Computed values

Formula  Symmetry  Method  Lattice thermal conductivity in its best direction at 300 K by the Boltzmann equation in r2SCAN [W/(m K)]
tetragonal CuAl<sub>2</sub>AsSe<sub>2</sub>  I-4m2, No. 119  r²SCAN+rVV10  10.69
tetragonal Rb<sub>2</sub>SnTe<sub>5</sub>  I4/mcm, No. 140  r²SCAN+rVV10  0.96
SrP2  P21/c  r2SCAN  1.63
monoclinic zinc tungstate  -  r2SCAN  6.42